Formula	System	Theory	Remark	Surface stress component parallel to the 5.24 Å lattice vector (positive = tensile) [N/m]	Surface stress perpendicular to the 5.24 Å cell edge (tensile positive) [N/m]	Absolute in-plane shear surface stress parallel to the 5.24 Å cell edge [N/m]
free-standing (110) slab of tetragonal (P42/nmc) ZrO2 with 6 cation layers	indexing cell 3.6 × 3.6 × 5.2 Å, biaxial strain: +3%, adsorbates: none, symmetry: constrained	r2SCAN+rVV10	not checked against measurements; keeps its phase only while its symmetry is held	3.47	6.86	0.01